amorphous In-Ga-Zn oxide (In:Ga:Zn = 1:3:6), Zn atom (bonded to 5 O; 2.84 Å from the defect) at interstitial H (charge +1; as a hydroxyl; nearest metals Zn at 2.2 Å, Zn at 2.4 Å, Zn at 2.4 Å, Ga at 2.6 Å and Zn at 2.8 Å) by HSE06 on r2SCAN geometries (remark: such values missed their lab check; a learned potential made the glass; includes a lasting rearrangement of the glass) → quadrupole coupling C_Q of ⁶⁷Zn -22.4 MHz
In-Ga-Zn oxide (amorphous, 4:2:3 metal atomic ratio), Zn atom (bonded to 5 O at 1.96 to 2.16 Å), non-defective cell, melt-quench realization 4 by LAK on r2SCAN geometries (remark: such values missed their lab check; a learned potential made the glass) → quadrupole coupling C_Q of ⁶⁷Zn -24.6 MHz
amorphous In-Ga-Zn oxide (In:Ga:Zn = 1:1:2), Zn atom (bonded to 4 O at 1.95 to 2.03 Å), defect-free, quenched sample 4 by LAK on r2SCAN geometries (remark: such values missed their lab check; a learned potential made the glass) → quadrupole coupling C_Q of ⁶⁷Zn 12.8 MHz
low-density amorphous structure of InGaZnO4 at 4.75 grams per cubic centimetre, Zn atom (bonded to 4 O at 1.92 to 2.04 Å), non-defective cell, melt-quench realization 4 by r2SCAN with semicore states (remark: such values missed their lab check; a learned potential made the glass) → quadrupole coupling C_Q of ⁶⁷Zn 28.9 MHz
a-In-Zn-O (cation ratio In:Zn = 1:1), Zn atom (bonded to 4 O at 1.93 to 2.05 Å), non-defective cell, melt-quench realization 1 by HSE06 on r2SCAN geometries (remark: such values missed their lab check; a learned potential made the glass) → quadrupole coupling C_Q of ⁶⁷Zn 23.0 MHz
a-In-Zn-O (cation ratio In:Zn = 1:3), Zn atom (bonded to 4 O at 1.92 to 1.99 Å), non-defective cell, melt-quench realization 1 by r²SCAN (remark: such values missed their lab check; a learned potential made the glass) → quadrupole coupling C_Q of ⁶⁷Zn 19.4 MHz, field-gradient asymmetry η 0.21
a-Ga-Zn-O (cation ratio Ga:Zn = 1:5), Zn atom (bonded to 4 O; 3.93 Å from the defect) at an O vacancy holding one H (charge -1; as H on metal; the missing O was bonded to 2 Ga and 1 Zn; nearest metals Ga at 1.7 Å, Zn at 1.8 Å, Ga at 2.5 Å, Zn at 3.1 Å and Zn at 3.3 Å) by LAK on r2SCAN geometries (remark: such values missed their lab check; a learned potential made the glass; metals trap two of the electrons, and in HSE06 such forms are almost never as stable as charge +1) → quadrupole coupling C_Q of ⁶⁷Zn 26.9 MHz
In-Ga-Zn oxide (amorphous, 2:1:1 metal atomic ratio), Zn atom (bonded to 4 O; 2.62 Å from the defect) at interstitial H (charge -1; as H on metal; nearest metals Ga at 1.8 Å, In at 2.1 Å, Zn at 2.6 Å, Zn at 2.7 Å and In at 3.0 Å) by HSE06 on r2SCAN geometries (remark: such values missed their lab check; a learned potential made the glass; usually not the lowest form at this charge) → quadrupole coupling C_Q of ⁶⁷Zn 10.5 MHz
amorphous Ga-Zn oxide (Ga:Zn = 1:1), Zn atom (with a share of the trapped electrons; neighbours O at 1.92 and 1.93 Å; nearest metal Zn at 2.44 Å; 4.16 Å from the defect) at interstitial H (charge -1; as a hydroxyl; nearest metals Ga at 2.4 Å, Zn at 2.4 Å, Zn at 2.7 Å, Zn at 3.1 Å and Zn at 3.2 Å) by HSE06 on r2SCAN geometries (remark: such values missed their lab check; a learned potential made the glass; metals trap two of the electrons, and in HSE06 such forms are almost never as stable as charge +1; includes a lasting rearrangement of the glass) → quadrupole coupling C_Q of ⁶⁷Zn 40.9 MHz, field-gradient asymmetry η 0.10
a-In-Zn-O (cation ratio In:Zn = 1:5), Zn atom (bonded to 5 O at 1.99 to 2.21 Å), non-defective cell, melt-quench realization 1 by LAK on r2SCAN geometries (remark: such values missed their lab check; a learned potential made the glass; the sign means little, as η is near 1) → quadrupole coupling C_Q of ⁶⁷Zn 12.0 MHz
In-Ga-Zn oxide (amorphous, 2:1:2 metal atomic ratio), Zn atom (bonded to 3 O and 1 H; to 4 O without the defect; 1.75 Å from the defect) at an O vacancy holding one H (charge -1; as H on metal; the missing O was bonded to 2 Ga and 1 Zn; nearest metals Zn at 1.7 Å, Ga at 1.8 Å, Ga at 2.6 Å, Zn at 2.9 Å and In at 3.2 Å) by r²SCAN (remark: such values missed their lab check; a learned potential made the glass; it may ionize in a larger cell; metals trap two of the electrons, and in HSE06 such forms are almost never as stable as charge +1; includes a lasting rearrangement of the glass) → quadrupole coupling C_Q of ⁶⁷Zn 13.6 MHz, field-gradient asymmetry η 0.34
a-In-Zn-O (cation ratio In:Zn = 1:2), Zn atom (bonded to 5 O; 3.29 Å from the defect) at interstitial H (charge -1; as H on metal; nearest metals Zn at 1.6 Å, In at 2.0 Å, Zn at 2.3 Å, Zn at 2.8 Å and In at 3.3 Å) by HSE06 on r2SCAN geometries (remark: such values missed their lab check; a learned potential made the glass; usually not the lowest form at this charge) → quadrupole coupling C_Q of ⁶⁷Zn 12.5 MHz
amorphous In-Ga-Zn oxide (In:Ga:Zn = 2:1:3), Zn atom (bonded to 4 O at 1.92 to 2.03 Å), defect-free, quenched sample 2 by LAK on r2SCAN geometries (remark: such values missed their lab check; a learned potential made the glass) → quadrupole coupling C_Q of ⁶⁷Zn 14.4 MHz
amorphous Ga-Zn oxide (Ga:Zn = 1:2), Zn atom (neighbours O at 1.92, 1.94, 1.97 and 2.17 Å; nearest metal Ga at 2.91 Å; 2.41 Å from the defect) at interstitial H (charge +1; as a hydroxyl; nearest metals Zn at 2.3 Å, Zn at 2.4 Å, Ga at 2.5 Å, Zn at 2.5 Å and Zn at 2.6 Å) by HSE06 on r2SCAN geometries (remark: such values missed their lab check; a learned potential made the glass) → quadrupole coupling C_Q of ⁶⁷Zn 22.9 MHz, field-gradient asymmetry η 0.34
In-Ga-Zn oxide (amorphous, 3:1:2 metal atomic ratio), Zn atom (bonded to 5 O; 3.45 Å from the defect) at interstitial H (charge -1; as H on metal; nearest metals In at 1.8 Å, Ga at 2.2 Å, Zn at 2.3 Å, In at 3.1 Å and In at 3.3 Å) by r²SCAN (remark: such values missed their lab check; a learned potential made the glass; usually not the lowest form at this charge) → quadrupole coupling C_Q of ⁶⁷Zn -19.5 MHz, field-gradient asymmetry η 0.42
In-Ga-Zn oxide (amorphous, 4:1:1 metal atomic ratio), Zn atom (bonded to 4 O; 3.50 Å from the defect) at interstitial H (charge -1; as a hydroxyl; nearest metals Ga at 2.5 Å, Zn at 2.7 Å, In at 2.7 Å, Zn at 3.1 Å and In at 3.2 Å) by LAK on r2SCAN geometries (remark: such values missed their lab check; a learned potential made the glass; it may ionize in a larger cell; metals trap two of the electrons, and in HSE06 such forms are almost never as stable as charge +1) → quadrupole coupling C_Q of ⁶⁷Zn 34.5 MHz
a-Ga-Zn-O (cation ratio Ga:Zn = 5:1), Zn atom (bonded to 4 O; 3.69 Å from the defect) at interstitial H (charge -1; as H on metal; nearest metals Ga at 1.6 Å, Ga at 2.5 Å, Ga at 2.8 Å, Ga at 3.0 Å and Ga at 3.3 Å) by HSE06 on r2SCAN geometries (remark: such values missed their lab check; a learned potential made the glass; usually not the lowest form at this charge) → quadrupole coupling C_Q of ⁶⁷Zn 27.3 MHz